gas-phase dissociative ionization e⁻ + IrCp(NCMe) → IrCp⁺ + MeCN + 2 e⁻, NCMe: acetonitrile
functional: PBE0-D3(BJ)//ωB97X-D3(BJ)
remark: not checked against measurements
thermodynamic threshold (T = 0 K): 9.59 eV

cubic diamond (C), yttrium on a lattice site (YC), total spin moment of 0 μB in the +1 charge state and 1 μB in the 0 charge state
functional: r²SCAN
remark: the spin is unsure; may be a broken-symmetry spin state; such energies were too low in their lab check
E_em for electron capture at q = +1 (vertical, if radiative): 3.56 eV
vertical photoionization energy for electron emission from charge state 0: 3.72 eV
classical (Franck-Condon) emission energy for radiative hole capture at charge 0: 0.64 eV
vertical valence-band-to-defect transition energy, initial charge +1: 0.80 eV

In-Zn-O in the amorphous phase (In:Zn at. ratio 1:2), O atom (neighbours Zn at 2.05 Å (which has 5 O), Zn at 2.08 Å (4 O), Zn at 2.09 Å (4 O), Zn at 2.11 Å (5 O), Zn at 2.36 Å (6 O)), pristine, quenched model 3, 1 eV broadening, energies calibrated against the measured ZnO peak
functional: LAK with a full core hole on r2SCAN geometries
remark: not checked against measurements; a learned potential made the glass
oxygen K-edge photoabsorption cross section at peak 1 of 3: 1.43 Mb
O K-edge XAS peak cross-section (peak 2 of 3): 0.61 Mb
O K-edge absorption cross section at the 3rd of 3 peaks: 0.37 Mb

the reaction Mo((CH3)3CN)2(N(CH3)2)2* → Mo((CH3)3CN)2(CH3NCH2)(N(CH3)2)* + H* on Si-terminated tetragonal MoSi2(112) precovered with 4.8 Cl per nm², 1.65 nm² cell
functional: harmonic transition-state theory on RPBE//rev-vdW-DF2
remark: the surface itself rearranges; the layer rearranges into a higher form than its reference, and a lower one may exist; may be too fast, as any rise to the separated fragments isn't counted; the reactant is unbound in this method, so this means little
log₁₀ of the forward rate constant k_f (s⁻¹) at 200 °C: -20.2
log₁₀ of the forward rate constant k_f (s⁻¹) at 300 °C: -14.8
log₁₀ of the forward rate constant k_f (s⁻¹) at 400 °C: -11.0

CH3O adsorbed on the MeCp-precovered Rh(211) surface (1.7 MeCp/nm²), 1.78 nm² surface supercell
functional: rev-vdW-DF2
remark: the layer has a lower arrangement that the search missed
nearest-neighbour O_ads–Rh_surf distance: 2.08 angstrom
maximum C–H bond distance in the adsorbate: 1.11 angstrom
d_C–O of the adsorbed species: 1.43 angstrom

amorphous In-Ga-Zn oxide (In:Ga:Zn = 2:1:3), O atom (bonded to 1 In, 1 Ga and 1 Zn; 2.62 Å from the defect) at an O vacancy with one H 3.6 Å away (charge -1; as H on metal; the missing O was bonded to 1 In, 2 Ga and 1 Zn; the metals nearest to the vacant site are Ga at 1.3 Å, In at 1.7 Å, Zn at 2.7 Å, Ga at 3.1 Å and Zn at 3.3 Å)
functional: r²SCAN
remark: not checked against measurements; a learned potential made the glass; metals trap two of the electrons, and in HSE06 such forms are almost never as stable as charge +1; without the cell's charged background, about 0.2 eV higher per unit of positive charge; with the core hole its sign may differ
initial-state O 1s binding energy relative to the average for oxygen in the defect-free film: -0.36 eV
initial-state chemical shift of the O 1s XPS binding energy from the same atom's defect-free value: -0.11 eV

α-cristobalite SiO2(101) with 4.9 single silanols per nm², etch step (*CH2)Si(CH3)3 + HF(g) + H2O(g) → *CH3 + H2O(g) + SiF(CH3)3(g) (HF breaking the last Si-C back bond, with H2O as the proton's relay), 1.63 nm² cell
functional: rev-vdW-DF2//r2SCAN+rVV10
remark: not checked against measurements
coadsorption energy E_coads of both reactant molecules (negative = bound): -1.37 eV
net energy change from isolated reactants to isolated products: -1.26 eV
energy of the adsorbed products relative to the separated reactants: -1.99 eV
total desorption energy of the two gaseous products: 0.73 eV

cubic LiF in #225, pure shear stress on the (001) plane in the [110] direction
functional: RPBE
remark: the same calculation in r2SCAN missed its lab check
theoretical shear strength at the first true-stress peak: 7.12 GPa

hexagonal ZrB2 in #191, indium atom occupying a boron lattice site (InB), element-rich limits at μ_i = μ_i(pure element) or where a vacancy formation energy reaches zero, other compounds neglected
functional: optB86b-vdW on r2SCAN geometries
remark: not checked against measurements; may not be converged with the cell's size
defect formation energy of dissolved In, Zr-rich chemical potentials, bulk In reference: 5.06 eV
defect formation energy of dissolved In, B-rich chemical potentials, bulk In reference: 6.64 eV

In-Zn-O in the amorphous phase (In:Zn at. ratio 5:1), Zn atom (bonded to 4 O; 2.93 Å from the defect) at interstitial H (charge -1; as H on metal; nearest metals In at 1.8 Å, Zn at 1.9 Å, In at 2.8 Å, Zn at 2.9 Å and In at 2.9 Å)
functional: HSE06 on r2SCAN geometries
remark: such values missed their lab check; a learned potential made the glass; usually not the lowest form at this charge; the sign means little, as η is near 1
⁶⁷Zn NMR quadrupolar coupling parameter C_Q: -23.3 MHz

Tl-doped GaP (F-43m, 7.7×10²⁰ cm⁻³, 3.12% of Ga sites substituted), periodically doped with neutral impurities, r2SCAN cell parameters from before doping, excluding SOC
functional: HSE06 on r2SCAN geometries
remark: this method missed its lab check
theoretical change in E_g with doping (host-like valence edge to host-like conduction edge): -0.035 eV

cyclo[C(CH3)(NCH3)N(CH3)SiH](ads) → SiHC(CH3)(NCH3)2(ads) on Co(0001)
functional: r2SCAN+rVV10//rev-vdW-DF2
remark: not checked against measurements; its magnetic state may differ from rev-vdW-DF2's
reaction energy with each species adsorbed separately: 0.84 eV

Ar at the symmetric Σ7 [-111] tilt grain boundary on the (321) plane in bcc Mo, substituted for the most compressed Mo atom, one solute atom per 0.93 nm² of grain boundary
functional: r²SCAN
remark: this method missed its lab check
impurity segregation energy with respect to the substitutional position in bulk Mo (negative = attractive): -1.54 eV

anatase TiO2 co-doped with 1 Sc and 1 Sb on Ti sites per 16 formula units, lowest-energy ordering among those searched, stress-free, space group Pm, ideal anatase axes with a ≤ b, single domain at 0 K, strain fixed
functional: LDA
remark: the same calculation in r2SCAN+rVV10 missed its lab check
average total (electronic + ionic) dielectric constant: 42.6
ε_a(0): 55.4
static dielectric constant along b: 48.5
static dielectric tensor component ε_cc: 24.0

In-Ga-Zn oxide (amorphous, 1:3:6 metal atomic ratio), Ga atom (bonded to 4 O; 3.63 Å from the defect) at an O vacancy (charge +2; the missing O was bonded to 2 Ga and 2 Zn; nearest metals Zn at 2.1 Å, Ga at 2.5 Å, Zn at 2.5 Å, Ga at 3.3 Å and Ga at 3.3 Å)
functional: r²SCAN
remark: such values missed their lab check; a learned potential made the glass; includes a lasting rearrangement of the glass
⁷¹Ga C_Q: -17.8 MHz
EFG asymmetry parameter η: 0.51

CH3CCHC(CH3)O* → CH3CCHCCH3* + O* on Co/Si-terminated CoSi2(110)
functional: harmonic transition-state theory on r2SCAN+rVV10//rev-vdW-DF2
remark: the same calculation in rev-vdW-DF2 missed its lab check on barriers
log₁₀ of the forward rate constant k_f (s⁻¹) at 200 °C: 6.1
log₁₀ of the forward rate constant k_f (s⁻¹) at 300 °C: 7.3
log₁₀ of the forward rate constant k_f (s⁻¹) at 400 °C: 8.1
log10 of the reverse rate constant in s⁻¹ at 300 °C, per site at unit coverages: -7.6